Simulation summary

Task: estimate the DFT-LDA result for Cs3La3Te2S4 (P1) (remark: doubtful: it includes the strain energy of another functional's geometry).
Answer: formation energy -1.76 eV/atom

Task: estimate the r2SCAN-L result for MgCd2HgS4 (P3m1, #156).
Answer: volume 25.0 Å³/atom

Q: What does LDA+SOC give for TaZnAl2 (I-4m2)?
A: The formation energy is -0.21 eV/atom.

Task: estimate the GGA-PBEsol result for In2AlAs3 (C2221, #20).
Answer: electron effective mass 0.03 m_e

Task: estimate the r²SCAN result for D03 Cu3Al.
Answer: formation energy -0.18 eV/atom
When Cu3Al (phase not stated) is measured, the formation enthalpy is -16.8 kcal/mol (298 K).

Task: estimate the GFN1-xTB (tight binding) result for Ge3Si2C (P3m1, #156).
Answer: bulk modulus 86 GPa

Task: estimate the TM result for AgCu2VSe4 (P-42m, #111).
Answer: formation energy -0.36 eV/atom

Q: What does GW (G0W0@PBEsol) give for SrCaTi2SnO8 (Cm, #8)?
A: The calculated band gap is 5.25 eV.

Task: estimate the GGA-PBEsol result for BaHfP2O8 (C2/m, #12) (uniaxial [001] strain of +1.5%).
Answer: calculated smallest direct gap 5.014 eV

Q: What does r²SCAN give for InAl2P3 (I-4m2, #119)?
A: The volume is 22.1 Å³/atom.

Q: What does r2SCAN+SOC give for Zr2Mo2C3Si (Imm2) (remark: doubtful: it includes the strain energy of another functional's geometry)?
A: The formation energy is -0.15 eV/atom.

Q: What does r2SCAN+D4 give for CsK3Cl4 (Cmmm) (+4.5% biaxial strain in the (010) plane)?
A: The energy relative to the unstrained cell is 16.58 meV/atom and the mean in-plane stress, positive in tension is 1.522 GPa.

Task: estimate the r²SCAN result for D022 VNi3 (I4/mmm, #139) ([001] axis strained by +1.6%, remaining dimensions unchanged) (remark: without LO-TO splitting).
Answer: highest zone-center phonon 274 cm-1

Q: What does GGA-PBEsol give for Y4HfRu (P4/mmm, #123) (cell parameters taken from Sc4HfRu)?
A: The resistivity at 300 K is 50.3 μΩ cm.

Task: estimate the r²SCAN result for Pd3FeZn2 (P4/mmm, #123).
Answer: lowest optical phonon at the zone centre (negative if imaginary) 81.45 cm⁻¹

Task: estimate the PBEsol+DMFT result for Co3PtSi8 (Pm-3m, #221).
Answer: largest lasting moment of a d shell in the paramagnet 0.048 μB, largest instantaneous moment of a d shell 1.272 μB and mass enhancement of the quasiparticles 1.084

Q: What does SevenNet-l3i5 (machine-learned potential) give for BaHfP2 (C2/m, #12)?
A: The volume is 25.0 Å³/atom.

Task: estimate the r2SCAN+rVV10 result for FeC2N2S2 (C2/m, #12) (uniaxial [100] strain of -1.5%) (remark: not the ground state).
Answer: longest distance from S to its first shell of neighbours 1.638 Å and mean transverse strain 0.423 %

Q: What does OFR2 give for ZrTi5Sn2 (I4/mmm)?
A: The density of states within about 0.4 eV of the Fermi level is 1.362 states/eV per atom.

Q: What does GGA-PBEsol give for NbW5Mo2 (I4/mmm, #139)?
A: The resistivity at 300 K is 4.4 μΩ cm.

Q: What does HSE give for TaSiGe (P3212, #153)?
A: The formation energy is -0.39 eV/atom.

Task: estimate the PET-OMAD-S (machine-learned potential) result for InAl2Sb3 (Pmn21, #31).
Answer: bulk modulus 48 GPa

Task: estimate the GFN1-xTB (tight binding) result for zinc-blende BP (F-43m) (-1% uniaxial strain along [110]).
Answer: energy relative to the unstrained cell 1.242 meV/atom and uniaxial stress, positive in tension -3.372 GPa

Task: estimate the GGA-PBEsol result for Sr3NF3 (P21/m) (on the lattice of Ba3NF3).
Answer: calculated band gap 1.45 eV

Q: What does GGA-PBEsol give for VMoCu2Al2 (P4mm, #99)?
A: The density of states within about 0.4 eV of the Fermi level is 0.505 states/eV per atom, the highest zone-centre vibration of the computed cell is 330.0 cm⁻¹ and the energy of mixing from VCuAl and MoCuAl in the P4/nmm structure is -5.541 meV/atom.

Q: What does SCAN+rVV10 give for Rb4RuO4 (C2/m)?
A: The magnetic moment is 0.22 μB/atom.

Q: What does r²SCAN give for TaMo3 (Immm) (+1.5% shear strain between [010] and [001])?
A: The lowest optical phonon at the zone centre (negative if imaginary) is 164.5 cm⁻¹.

Task: estimate the HISS result for B4N2PAs (P3m1) (at 3 GPa) (remark: doubtful).
Answer: calculated band gap 0.58 eV

Q: What does HLE17 give for Cs2ZnSnTe4 (I-42m)?
A: The hole mass (harmonic mean over directions) is 0.804 m_e.

Task: estimate the WC result for CaNiSn2Ge (I4mm).
Answer: formation energy -0.45 eV/atom

Task: estimate the MACE-MPA-0 (machine-learned potential) result for Ti2TaNbN4 (I4/mmm, #139).
Answer: shear modulus (Hill average) 104.2 GPa, Young's modulus (Hill average) 277.5 GPa, elastic constant C11 575.6 GPa, elastic constant C12 121.1 GPa, elastic constant C13 118.5 GPa and elastic constant C33 599.4 GPa

Q: What does PBEsol+D3(BJ) give for Al2Se2S (Cm, #8)?
A: The hole mass (harmonic mean over directions) is 0.836 m_e.